Calculated properties

Q: What does DFT (PBEsol) give for interstitial Ca in InGaZnO4 (P2/m) (with its cations ordered, in the lowest form on its migration path) (remark: a rival form or path lies close; not checked against measurements)?
A: The minimum eigenvalue of the elastic dipole tensor P(q = +2), electron chemical potential at the VBM (positive for a defect that expands the host) is 15.5 eV, the median eigenvalue of P_ij for q = +2 and E_F = E_v (positive = lattice expansion) is 25.1 eV and the most positive principal value of the elastic dipole tensor for charge state +2, Fermi level pinned at the VBM (positive for an expansive defect) is 40.7 eV.

Task: estimate the r2SCAN meta-GGA result for chlorine substituting for aluminum at the Σ7 (321)[-111] symmetric tilt grain boundary in CsCl-type NiAl (substituting for Al 2.0 Å from the boundary plane, one solute atom per 0.92 nm²) (remark: not checked against measurements; the solute relaxes over 1 Å off that site).
Answer: segregation energy E_seg (zero: solute substituting in bulk NiAl, negative: bound) -1.11 eV

Q: What does HSE06 ΔSCF on r2SCAN+rVV10 geometries give for a Si atom (in C3H9NSi; bonded to N and C, and to O of the surface) of the adsorbed product of the step O-SiMe2(NMe2)* + H → O-SiMe(NMe2)* + CH4 (earlier: SiMe2(NMe2)2 binds at O-H and loses NMe2 as HNMe2) on α-cristobalite SiO2(101) with 4.9 single silanols per nm² (coverage 0.61 per nm²) (remark: not checked against measurements; the product may have lower forms)?
A: The Si 2p3/2 binding energy shift with respect to Si bound to 2 N and 2 C in gas-phase bis(dimethylamino)dimethylsilane is 1.13 eV.

Q: What does HSE06 + a hydrogenic model with r2SCAN's band mass give for interstitial K in alpha-gallium(III) oxide (R-3c) (remark: a lower state may be missing; the host's gap may be too narrow; this method missed its lab check)?
A: The charge-state transition level (+1/0) referenced to the VBM is 4.62 eV and the charge-state transition level (+1/0) under the CBM is 0.02 eV.

Q: What does optB88-vdW//rev-vdW-DF2 give for the reaction RhCl(PF3)2* + AlI2* → Rh(PF3)2* + AlClI2* on Al/Rh-terminated RhAl(110) (remark: the same calculation in rev-vdW-DF2 missed its lab check; a pose with a barely broken bond is lower; only an estimate, as no saddle converged; the top lies below the separated reactants or products)?
A: The E_act vs. separately adsorbed reactants is -0.41 eV.

Q: What does rev-vdW-DF2 give for an isolated B adatom on clean Ta-terminated θ-TaN(0001)?
A: The shortest distance to an Ta atom at the transition state of the lowest-barrier hop is 2.13 angstrom, the h_TS of the easiest hop (zero at the clean surface's outermost atom) is 1.43 angstrom, the Bader partial charge at the lowest-barrier hop's transition state is -0.95 e and the abs(μ_spin) on the adatom (Hirshfeld, easiest-hop saddle) is 0.00 μ_B.

Q: What does r2SCAN+rVV10 give for an atomic N adsorbate on Si(110) capped with one H per top Si atom (coverage 0.80 per nm²) (remark: at best metastable, as a reacted form is lower in r2SCAN+rVV10; a bond of the surface opens)?
A: The energy cost of deforming the surface to its adsorbed geometry is 1.61 eV, the adsorbate-surface interaction energy relative to the deformed fragments is -5.62 eV, the non-local van der Waals contribution to the adsorption energy is -0.07 eV, the zero-point energy change upon adsorption (ΔZPE) is 0.10 eV and the highest-frequency harmonic mode of the adsorbate is 1097 1/cm.

Task: estimate the r2SCAN+rVV10 result for a 2-atom Rh cluster on bare α-Al2O3(0001) (lowest flat-lying form) (remark: the flat form isn't level).
Answer: minimum Rh-Rh interatomic distance in the cluster 2.34 angstrom, shortest distance to a surface O atom 2.23 angstrom, total Bader charge of the cluster -0.09 e, cluster net spin magnetic moment from Hirshfeld analysis 3.8 μ_B and cluster–support adhesion energy, E_adh (gas-phase cluster fixed in the adsorbed geometry as reference, positive for binding) 3.24 eV

Task: estimate the B3LYP-D4/C-PCM result for the second transition state in the aqueous cleavage of the Si-O bond of Si(OH)2-O in the ring Si(OH)2O(SiH2O)3 (a cluster model of SiO2) by F⁻ (3 further explicit waters, etchant at 1 mol/L, associative path; at this point: Si-O breaks).
Answer: silicon–oxygen separation along the bond to the leaving group 2.333 angstrom and absolute value of the imaginary frequency 190 1/cm

Task: estimate the DD-PBE0 on HSE06 geometries result for B on Si's site next to C on N's site in beta-Si3N4 (P63/m) (charge +1, spin 1/2, on the N site with 3 Si at a mean 1.73 Å, about C1 symmetry, nucleus: Si with 3 N at 1.71 to 1.73 Å and 1 C at 1.88 Å, 1.88 Å from the atom with the most spin).
Answer: Voronoi spin population of the atom 0.005 electrons

Task: estimate the LDA on r2SCAN geometries result for the (10-10) inversion domain boundary with the IDB* structure in GaN (gallium nitride) (P6_3mc) (remark: not checked against measurements).
Answer: fault energy per unit area 351 mJ/m²

Task: estimate the r2SCAN+rVV10 result for a surface O atom (bonded to 2 Hf; accepting an H bond from N; 1.4 Å below the adsorbate-free surface's top heavy atom) beside reacted Sn(NMe2)4 (turned into C8H25N4Sn (with H from the slab, on Hf and O)) on OH-terminated amorphous HfO2 (6.7 OH nm⁻²) (coverage 0.84 per nm²) (remark: one small patch, and a learned potential made the glass; other products may be lower).
Answer: distance from O to its nearest bonded Hf neighbour 2.00 angstrom, d_max(O–Hf) 2.02 angstrom and d(H···A) of the H-bond accepted from N 1.70 angstrom